Simulation summary

Compound & Symmetry & Case & Theory & Remark & QTAIM charge of the Sr atom with the defect in the 0 charge state [e] & QTAIM charge of the Sr atom with the defect in the -1 charge state [e] & QTAIM charge of the Sr atom with the defect in the -2 charge state [e] \\
\hline
GeSi3 & P-4m2 & Sr on Si's site, an ordered alloy, on the 2g site with 2 Si + 2 Ge neighbours at a mean 2.38 Å & r2SCAN meta-GGA & may be far off, from a poor partition & 1.34 & 1.35 & 1.32 \\